Simulation summary

| compound | symmetry | method | remark | result |
|---|---|---|---|---|
| YbAg | Pm-3m | DFT-r2SCAN | metallic, and in good metals electrons carry most of the heat | bulk over shear modulus 2.35; longitudinal sound speed 2.91 km/s; transverse sound speed 1.52 km/s; mean sound speed 1.70 km/s; Debye temperature 176 K; minimum lattice thermal conductivity 0.40 W/(m K) |
| PdHg2KF8 | P-1, #2 | DFT-HSE06 | - | sizes of the largest moments within atomic spheres (Pd) 0.64 μB |
| Sn3Ge2Te6 | R-3m, #166 | r2SCAN+rVV10 | - | states at the Fermi level per eV per atom of its element (Sn 5s) 0.30; states at the Fermi level per eV per atom of its element (Sn 5p) 0.11; states at the Fermi level per eV per atom of its element (Ge 4s) 0.14; states at the Fermi level per eV per atom of its element (Ge 4p) 0.10; states at the Fermi level per eV per atom of its element (Te 5s) 0.011; states at the Fermi level per eV per atom of its element (Te 5p) 0.53 |
| Tl2MgSnS4 | I-42m | r2SCAN+rVV10 | - | mean electron mass 0.38 m_e |